Compound; Case; Functional; Remark; Average cant angle of the tails, measured from the surface normal [degrees]
bare m-HfO2(-111) surface; ordered monolayer of the thiol C12H26S (R-SH → RS* + H*, R = dodecyl, H* on a surface anion), 4.58 molecules per nm², 2 per cell; rev-vdW-DF2; "this kind of calculation missed its lab check; such tilts were far too large; protons moved, so the layer isn't quite the equation's product"; 41
(110) face of bare molybdenum; ordered monolayer of the thiol C11H24OS (R-SH → RS* + ½ H2, R = 11-hydroxyundecyl), 4.09 molecules per nm², 2 per cell; rev-vdW-DF2; "this kind of calculation missed its lab check; such tilts were far too large"; 44
(111) face of bare copper; ordered monolayer of the carboxylic acid C7HF5O2 (R-COOH → RCOO* + ½ H2, R = pentafluorophenyl), 3.64 molecules per nm², 2 per cell; rev-vdW-DF2; "this kind of calculation missed its lab check; such tilts were far too large"; 18
(0001)-oriented α-Al2O3 with a hydroxylated surface (15.3 bridging OH sites/nm²); ordered monolayer of the aminosilane C16H21NSi (O-H* + R-SiMe2(NMe2) → O-SiMe2R* + HNMe2, R = biphenyl-4-yl), 2.56 molecules per nm², 2 per cell; rev-vdW-DF2; "this kind of calculation missed its lab check; such tilts were far too large"; 47.5
H-passivated Si(111) surface with one H per top-layer Si; ordered monolayer of the alkene C10H20 (Si-H* + R-CH=CH2 → Si-CH2CH2R*, R = octyl), 3.91 molecules per nm², 2 per cell; rev-vdW-DF2; "this kind of calculation missed its lab check; such tilts were far too large"; 49
clean Cu2O(111) surface; ordered monolayer of the amine C12H27N (R-NH2 → RNH2*, R = dodecyl), 4.84 molecules per nm², 3 per cell; rev-vdW-DF2; "this kind of calculation missed its lab check; such tilts were far too large; a non-stoichiometric surface may be more stable; not every molecule is bonded to the surface; includes a rearrangement of the surface"; 32.7
bare W(110); ordered monolayer of the carboxylic acid C12H24O3 (R-COOH → RCOO* + ½ H2, R = 11-hydroxyundecyl), 4.04 molecules per nm², 2 per cell; rev-vdW-DF2; "this kind of calculation missed its lab check; such tilts were far too large"; 47.5
bare anatase TiO2(101); ordered monolayer of the phosphonic acid C11H25O4P (R-PO(OH)2 → RPO3H* + H*, R = 11-hydroxyundecyl, H* on a surface anion), 3.45 molecules per nm², 2 per cell; rev-vdW-DF2; "this kind of calculation missed its lab check; such tilts were far too large"; 52.5